Q: What does HSE06 ΔSCF on r2SCAN+rVV10 geometries give for a Cl atom (bonded to Hf of the surface) of the adsorbed product of the step SiCl3* → SiCl2* + Cl* (earlier: Si2Cl6 dissociates at its bond to SiCl3; SiCl3 = trichlorosilyl) on pristine monoclinic HfO$_{2}$($\bar{1}$11) (coverage 0.76 per nm²) (remark: its lab check passed, but had no case like this; the product may have lower forms)?
A: The Cl 2p3/2 binding energy (referenced to the vacuum level of the adsorbate-free surface, calibrated to one measured line) is 203.07 eV.